First-principles data

At the DFT-PBE level, HfTa2Nb3N6 in Pm shows a D(E) averaged from about 0.4 eV below to about 0.4 eV above EF of 0.275 states/eV per atom.
At the optB86b-vdW level, K2Hg7 in P-3m1 shows a D(E) averaged from about 0.4 eV below to about 0.4 eV above EF of 0.353 states/eV per atom.
At the DFT-PBEsol level, neutral C in an interstitial position (C_i) in Ba3Au2 in R-3 (30-atom cell) shows a D(E) averaged from about 0.4 eV below to about 0.4 eV above EF of 0.793 states/eV per atom.
At the DFT-r2SCAN level, Rb2Hg7 in P-3m1 shows a D(E) averaged from about 0.4 eV below to about 0.4 eV above EF of 0.333 states/eV per atom.
At the DFT-PBE level, the neutral Ge vacancy (V_Ge) (next to 1 Si and 3 Sn) in SnSi2Ge3 in P3m1 (24-atom cell) shows a D(E) averaged from about 0.4 eV below to about 0.4 eV above EF of 0.234 states/eV per atom.
According to DFT-PBEsol, the neutral Zn vacancy (V_Zn) in Cu7Zn in P2/m (32-atom cell) has a D(E) averaged from about 0.4 eV below to about 0.4 eV above EF of 0.313 states/eV per atom.
At the DFT-PBE level, Li substituting for Pd (9-fold site) in YPdAl in P31m (1 in 9) shows a D(E) averaged from about 0.4 eV below to about 0.4 eV above EF of 0.676 states/eV per atom.
According to DFT-PBEsol, Ti on a lattice site (Ti_Fe) in alpha-Fe (1 in 32) (remark: doubtful) has a D(E) averaged from about 0.4 eV below to about 0.4 eV above EF of 0.892 states/eV per atom, a spin polarisation near the Fermi level of 30.82 %, a total magnetization of the cell of 64.24 μ_B and a highest spin magnetic moment among all atomic sites of 2.240 μ_B.
At the SCAN level, Na substituting for Sc in MgScGe2 in Amm2 (14.3% Na) shows a D(E) averaged from about 0.4 eV below to about 0.4 eV above EF of 0.415 states/eV per atom.
At the rev-vdW-DF2 level, a neutral Fe vacancy in tetragonal FeTe in P4/nmm (32-atom cell) shows a D(E) averaged from about 0.4 eV below to about 0.4 eV above EF of 0.811 states/eV per atom, a spin polarisation near the Fermi level of -0.74 %, a total magnetization of the cell of 27 μ_B and a highest spin magnetic moment among all atomic sites of 2.120 μ_B.
According to DFT-PBE, the neutral Ti vacancy (V_Ti) in alpha-Ti2O3 (40-atom cell) has a D(E) averaged from about 0.4 eV below to about 0.4 eV above EF of 0.525 states/eV per atom.
According to DFT-PBEsol, Mg4P2Se in P4/mmm has a D(E) averaged from about 0.4 eV below to about 0.4 eV above EF of 0.393 states/eV per atom.
At the PBE+D3 level, Se substituting for N in Ca4In2N in I41/amd (1 in 4) shows a D(E) averaged from about 0.4 eV below to about 0.4 eV above EF of 0.291 states/eV per atom.
According to DFT-PBEsol, W2MoN3 in P-6m2 (under +2% of biaxial strain in the (0001) plane) has a D(E) averaged from about 0.4 eV below to about 0.4 eV above EF of 0.541 states/eV per atom.
According to DFT-r2SCAN, a Mo-for-Ti substitution (Mo_Ti) in C54 TiSi2 (1 in 12) has a D(E) averaged from about 0.4 eV below to about 0.4 eV above EF of 0.299 states/eV per atom.
At the LAK level, V5B2Si in I4/mcm shows a D(E) averaged from about 0.4 eV below to about 0.4 eV above EF of 0.373 states/eV per atom.
According to LAK, Pt6Si2Ge in P-6 has a D(E) averaged from about 0.4 eV below to about 0.4 eV above EF of 0.211 states/eV per atom.
According to PBE+D3, AuIn2Sn2 in Fmm2 (remark: doubtful) has a D(E) averaged from about 0.4 eV below to about 0.4 eV above EF of 0.458 states/eV per atom.
At the SCAN level, an Ag-for-Tl substitution (Ag_Tl) in TlBi2 in P6/mmm (1 in 12) (remark: doubtful) shows a D(E) averaged from about 0.4 eV below to about 0.4 eV above EF of 0.385 states/eV per atom.
According to DFT-PBEsol, Si substituting for As in ThCr2Si2-type BaRu2As2 in I4/mmm (6.25% Si) has a D(E) averaged from about 0.4 eV below to about 0.4 eV above EF of 0.398 states/eV per atom.
At the DFT-PBE level, the neutral Al vacancy (V_Al) in RhCuAl4 in I422 (24-atom cell) shows a D(E) averaged from about 0.4 eV below to about 0.4 eV above EF of 0.424 states/eV per atom.
According to DFT-PBE, MgCd2Pr in Fm-3m has a D(E) averaged from about 0.4 eV below to about 0.4 eV above EF of 1.693 states/eV per atom, a spin polarisation near the Fermi level of 74.94 %, a GH of 22.92 GPa, a polycrystalline Young's modulus (Hill) of 59.24 GPa, a c11 of 66.00 GPa and a c12 of 38.44 GPa.
At the DFT (LDA) level, SnSiGe2 in Pm shows a D(E) averaged from about 0.4 eV below to about 0.4 eV above EF of 0.086 states/eV per atom.
At the DFT-PBE level, In2SbAs in I-42d shows a D(E) averaged from about 0.4 eV below to about 0.4 eV above EF of 0.443 states/eV per atom.